Simulation summary

PET-OMAD-S (machine-learned potential) run on LiCaAgAl (F-43m), at 2.5 GPa finished: cell volume per atom = 18.4 Å³ per atom
SevenNet-0 (machine-learned potential) run on GaBi (F-43m), on the lattice of GaSb (remark: without LO-TO splitting) finished: ω_max(Γ) = 177 cm^-1
GGA-PBE run on lanthanum niobium oxide (La3NbO7) (Cmcm, no. 63), -1.5% uniaxial strain along [100] finished: orientationally averaged effective hole mass (harmonic average) = 2.372 m_e, strain energy = 1.827 meV per atom, stress along the uniaxial loading direction (positive for tension) = -2.449 GPa
GGA-PBEsol run on CaF2 (Fm-3m), +1.2% biaxial strain in the (001) plane finished: total (electronic + ionic) dielectric constant = 8.5 [experimental value: unstrained CaF2 (Fm-3m): static permittivity 6.8 (at 100 kHz)]
GGA-PBEsol run on antiperovskite Ca3PbO finished: G_H = 47.85 GPa, E_Hill = 112.2 GPa, elastic tensor component C11 = 112.4 GPa, elastic tensor component C12 = 29.52 GPa, elastic tensor component C44 = 52.69 GPa, Poisson's ratio ν_H in the Hill approximation = 0.173
GGA-PBEsol run on Nb2WCrN4 (Amm2), +1% biaxial strain in the (001) plane finished: net magnetization = 0.19 Bohr magnetons per atom
GGA-PBEsol run on intermetallic Ti4PdPt3Sn4 (P-43m, no. 215), on the lattice of Ti4PdPt3Ge4 (remark: doubtful) finished: total (electronic + ionic) dielectric constant = 22.6
PBE+D3(BJ) run on Bi6Te5Se (P3m1, no. 156), -3% biaxial strain in the (0001) plane finished: cell length a = 4.256 Å, unit cell dimension c = 24.48 Å, theoretical density = 8.520 g/cm³, average distance from each atom to its closest neighbor = 3.058 Å, shortest Bi nearest-neighbour distance = 3.024 Å, longest center-to-vertex distance in the Bi coordination polyhedron = 3.224 Å
SevenNet-l3i5 (machine-learned potential) run on tantalum niobium nitride (Ta2NbN3) (P-6, no. 174) finished: formation energy from the elements = -1.16 eV atom⁻¹
GGA-PBEsol run on titanium iron tin carbide (Ti3Fe6Sn2C) (P-3m1, no. 164) finished: electronic DOS in a window of about ±0.4 eV centered on the Fermi energy = 0.587 states/eV per atom
GGA-PBE run on silver indium gallium sulfide (Ag2InGaS4) (I-4, no. 82), -1.6% uniaxial strain along [001] finished: cell volume per atom = 23.6 Å³ per atom
PW91 run on CuAu-ordered InGaSb2 finished: theoretical bandgap energy = 0.00 eV [experimental value: Ga0.5In0.5Sb (alloy, F-43m): band gap 0.34 eV]
MACE-MPA-0 (machine-learned potential) run on Al4TeSSe2, two-dimensional crystal (remark: without LO-TO splitting) finished: ω_max(Γ) = 409 cm^-1
GGA-PBEsol run on Li2PbTiO4 (I-4m2), at 2 GPa finished: theoretical bandgap energy = 0.21 eV
PET-OMAD-S+D3(BJ) (machine-learned potential) run on Cd6S5Se (P-4m2) finished: bulk elastic modulus = 63 GPa
MACE-MPA-0 (machine-learned potential) run on ScInN2 (P3m1) finished: lowest zone-center optical phonon frequency (negative if imaginary) = 113.3 cm^-1
WC run on TaPO5 (C2/c) finished: theoretical bandgap energy = 3.55 eV
PET-OMat-S (machine-learned potential) run on CoAgCu4 (Cm) finished: cell volume per atom = 12.7 Å³ per atom
DFT-LDA run on Cd4Hg2STe5 (P3m1, no. 156), +2% uniaxial strain along [0001] finished: cell volume per atom = 32.3 Å³ per atom
LAK run on intermetallic RuNi2Ga (Fm-3m, no. 225) finished: electronic DOS in a window of about ±0.2 eV centered on the Fermi energy = 0.670 states/eV per atom, average band velocity magnitude at E_F = 4.224 10⁵ m/s, near-E_F spin polarization = -43.85 %, largest on-site spin moment = 1.783 Bohr magnetons
GGA-PBEsol run on MnVNP (Cc, no. 9) finished: shortest V nearest-neighbour distance = 1.968 Å, longest center-to-vertex distance in the V coordination polyhedron = 2.098 Å
GGA-PBEsol run on hafnium tantalum nitride (HfTaN2) (P-6m2, no. 187), on the lattice of HfWN2 finished: lowest zone-center optical phonon frequency (negative if imaginary) = 129.5 cm^-1
MS2 run on ZrSiO4 (F-43m, no. 216) finished: theoretical bandgap energy = 5.22 eV [experimental value: ZrSiO4 (phase not stated): band gap 6.5 eV (approximate)]
GGA-PBE run on hafnium titanium aluminum nitride (HfTi3AlN3) (P-6m2, no. 187), +2% uniaxial strain along [11-20], other dimensions held finished: electronic DOS in a window of about ±0.4 eV centered on the Fermi energy = 0.298 states/eV per atom